Calculated properties

compound & case & method & remark & Morse-estimated fundamental ν$_{01}$ [1/cm] \\
\hline
(101) surface of α-cristobalite SiO$_2$ with 4.9 Q³ silanols/nm² & band of the O-H stretch of weakly hydrogen-bonded OH bonded to Hf and Si (one mode per cell) at the reacting site after the step O-HfCl3* + iPrOH → O-HfCl2(OiPr)* + HCl (earlier: HfCl4 binds at O-H and loses Cl as HCl), slab model with a cell area of 1.6 nm² & r2SCAN+rVV10 & such values missed their lab check in r2SCAN+rVV10; the product may have lower forms; rough for a hydrogen-bonded group & 3388 \\
Si(111), with one OH on each top Si atom & band of the O-H stretch of weakly hydrogen-bonded OH bonded to Si (one mode per cell) at the reacting site after the step O-H* + HfCl4 → O-HfCl3* + HCl, 1.2 nm² cell & r2SCAN+rVV10 & an idealized termination; the product may have lower forms; rough for a hydrogen-bonded group & 3385 \\
β-Si$_3$N$_4$(0001) with NH$_2$ and NH coverages of 6.0 and 6.0 nm⁻² & band of the N-H stretch of hydrogen-bonded NH2 bonded to Hf and Si (the lower in wavenumber of 2 such; one mode per cell) at the reacting site after the step N-HfCl(NH2)2* + NH3 → N-Hf(NH2)3* + HCl (earlier: HfCl4 binds at N-H and loses Cl as HCl, then NH3 replaces the grafted group's Cl with NH2, releasing HCl (twice)), slab model with a cell area of 1.5 nm² & r2SCAN+rVV10 & such values missed their lab check in r2SCAN+rVV10; the product may have lower forms; rough for a hydrogen-bonded group & 3080 \\